crystal	symmetry	case	method	N(E) within ~0.4 eV of E$_F$ [states/eV per atom]
tetragonal TiVMoCo	P4mm	Cu incorporated on the Co sublattice, 1 in 8	GGA-PBEsol	0.987